amorphous gallium zinc oxide with an atomic Ga:Zn ratio of 1:2, Zn atom (bonded to 4 O; 3.27 Å from the defect) at an O vacancy holding two H (charge 0; as two H on metals; the missing O was bonded to 1 Ga and 3 Zn; nearest metals Ga at 1.8 Å, Zn at 2.1 Å, Zn at 2.2 Å, Zn at 3.1 Å and Zn at 3.2 Å) by HSE06 on r2SCAN geometries (remark: such values missed their lab check; a learned potential made the glass; includes a lasting rearrangement of the glass) → QCC C_Q for Zn-67 -19.7 MHz
amorphous InGaZnO_x (In/Ga/Zn molar ratio 2/1/3), Zn atom (bonded to 4 O; 2.63 Å from the defect) at an O vacancy (charge 0; the missing O was bonded to 2 In and 1 Zn; nearest metals In at 2.0 Å, Zn at 2.3 Å, In at 2.6 Å, Zn at 2.6 Å and In at 3.0 Å) by LAK on r2SCAN geometries (remark: such values missed their lab check; a learned potential made the glass; it may ionize in a larger cell) → QCC C_Q for Zn-67 17.2 MHz
amorphous indium zinc oxide with an atomic In:Zn ratio of 1:2, Zn atom (bonded to 5 O; 3.79 Å from the defect) at an O vacancy (charge +2; the missing O was bonded to 2 In and 2 Zn; nearest metals Zn at 2.1 Å, Zn at 2.3 Å, In at 2.4 Å, In at 2.4 Å and Zn at 2.8 Å) by r2SCAN meta-GGA (remark: such values missed their lab check; a learned potential made the glass; includes a lasting rearrangement of the glass) → QCC C_Q for Zn-67 17.7 MHz, electric field gradient asymmetry parameter 0.61
amorphous InGaZnO_x (In/Ga/Zn molar ratio 1/3/6), Zn atom (bonded to 4 O; 3.73 Å from the defect) at an O vacancy (charge +2; the missing O was bonded to 1 Ga and 3 Zn; nearest metals Zn at 2.0 Å, Zn at 2.5 Å, Zn at 2.8 Å, Zn at 2.8 Å and Ga at 3.0 Å) by r2SCAN meta-GGA (remark: such values missed their lab check; a learned potential made the glass; includes a lasting rearrangement of the glass) → QCC C_Q for Zn-67 -20.7 MHz, electric field gradient asymmetry parameter 0.83
amorphous In-Ga-Zn oxide (In:Ga:Zn = 5:1:6), Zn atom (neighbours O at 1.90, 1.95, 1.99 and 2.09 Å; nearest metal Zn at 2.89 Å; 2.65 Å from the defect) at interstitial H (charge +1; as a hydroxyl; nearest metals Zn at 2.5 Å, Zn at 2.5 Å, Zn at 2.5 Å, Zn at 2.6 Å and Zn at 2.8 Å) by LAK on r2SCAN geometries (remark: such values missed their lab check; a learned potential made the glass; includes a lasting rearrangement of the glass) → QCC C_Q for Zn-67 22.9 MHz, electric field gradient asymmetry parameter 0.61
amorphous gallium zinc oxide with an atomic Ga:Zn ratio of 1:5, Zn atom (bonded to 5 O at 2.01 to 2.47 Å), defect-free, quenched sample 6 by r2SCAN with semicore states (remark: such values missed their lab check; a learned potential made the glass) → QCC C_Q for Zn-67 -17.5 MHz
amorphous indium zinc oxide with an atomic In:Zn ratio of 1:1, Zn atom (bonded to 4 O at 1.97 to 1.99 Å), defect-free, quenched sample 7 by LAK on r2SCAN geometries (remark: such values missed their lab check; a learned potential made the glass) → QCC C_Q for Zn-67 -15.8 MHz
amorphous indium zinc oxide with an atomic In:Zn ratio of 1:5, Zn atom (bonded to 4 O; 3.85 Å from the defect) at an O vacancy with one H 2.2 Å away (charge -1; as H on metal; the missing O was bonded to 4 Zn; the metals nearest to the vacant site are Zn at 1.6 Å, Zn at 1.6 Å, Zn at 1.9 Å, Zn at 2.3 Å and Zn at 3.4 Å) by r2SCAN meta-GGA (remark: such values missed their lab check; a learned potential made the glass; it may ionize in a larger cell; metals trap two of the electrons, and in HSE06 such forms are almost never as stable as charge +1) → QCC C_Q for Zn-67 25.5 MHz, electric field gradient asymmetry parameter 0.64
amorphous gallium zinc oxide with an atomic Ga:Zn ratio of 1:1, Zn atom (bonded to 4 O; 3.42 Å from the defect) at an O vacancy (charge 0; the missing O was bonded to 2 Ga and 2 Zn; nearest metals Ga at 1.2 Å, Ga at 1.6 Å, Zn at 2.4 Å, Zn at 2.4 Å and Zn at 3.4 Å) by r2SCAN meta-GGA (remark: such values missed their lab check; a learned potential made the glass) → QCC C_Q for Zn-67 21.2 MHz, electric field gradient asymmetry parameter 0.61
amorphous indium zinc oxide with an atomic In:Zn ratio of 2:1, Zn atom (bonded to 4 O; to 5 O without the defect; 2.46 Å from the defect) at interstitial H (charge -1; as H on metal; nearest metals In at 1.8 Å, Zn at 2.2 Å, Zn at 2.5 Å, In at 2.7 Å and In at 3.0 Å) by LAK on r2SCAN geometries (remark: such values missed their lab check; a learned potential made the glass; usually not the lowest form at this charge; includes a lasting rearrangement of the glass) → QCC C_Q for Zn-67 24.2 MHz
amorphous indium zinc oxide with an atomic In:Zn ratio of 1:3, Zn atom (bonded to 4 O at 1.95 to 2.00 Å) (the lower in coupling of 2 such), defect-free, quenched sample 7 by LAK on r2SCAN geometries (remark: such values missed their lab check; a learned potential made the glass) → QCC C_Q for Zn-67 -6.8 MHz
non-crystalline InGaZnO4 formed by cooling at 3 kelvin per picosecond, Zn atom (bonded to 4 O; 3.40 Å from the defect) at an O vacancy with one H 2.1 Å away (charge -1; as H on metal; the missing O was bonded to 2 In, 1 Ga and 1 Zn; the metals nearest to the vacant site are In at 1.3 Å, In at 2.1 Å, Ga at 2.3 Å, Zn at 2.7 Å and Ga at 3.4 Å) by LAK on r2SCAN geometries (remark: such values missed their lab check; a learned potential made the glass; metals trap two of the electrons, and in HSE06 such forms are almost never as stable as charge +1) → QCC C_Q for Zn-67 22.4 MHz
amorphous InGaZnO_x (In/Ga/Zn molar ratio 2/1/2), Zn atom (bonded to 4 O; 3.62 Å from the defect) at two interstitial H from a split H2 (charge 0; as one H on metal and a hydroxyl; the metals nearest to either H are Zn at 1.6 Å, In at 2.7 Å, In at 2.8 Å, Zn at 2.8 Å and In at 3.1 Å) by r2SCAN meta-GGA (remark: such values missed their lab check; a learned potential made the glass) → QCC C_Q for Zn-67 -20.0 MHz, electric field gradient asymmetry parameter 0.30